Nickel on the magnesium site in rock-salt magnesium oxide (charge +1, spin 1/2, about D4h symmetry) was studied in DD-PBE0 on HSE06 geometries, where its spin population summed over all Mg atoms equals 0.01 electrons, its spin population summed over all Ni atoms equals 1.00 electrons and its spin population summed over all O atoms equals -0.01 electrons.